Calculated properties

According to r2SCAN+rVV10, Mo on Mg's site in MgZnSe2 [P-4m2] (an ordered alloy) has a Bader charge of the Mo atom in charge state +2 of 1.30 e, a Bader charge of the Mo atom in charge state +1 of 1.17 e and a Bader charge of the Mo atom in charge state -1 of 0.66 e.